Simulation summary

Si, pair made of substitutional In and a Fe interstitial, charge 0, spin 3/2, about C2v symmetry, nucleus: Si with 4 Si at 2.34 to 2.36 Å, 4.57 Å from the atom with the most spin, mean of 4 alike | HSE06 hybrid DFT (remark: the isotropic part lacks core polarization) | isotropic part of the ²⁹Si hyperfine tensor -4.29 MHz | anisotropic HF interaction constant b for ²⁹Si (defined by A∥ = a + 2b) -0.49 MHz